First-principles data

HISS gives the (100) face of zinc diphosphide (Pna2_1, #33) (d_slab = 4.6 Å) an electron affinity of 3.07 eV.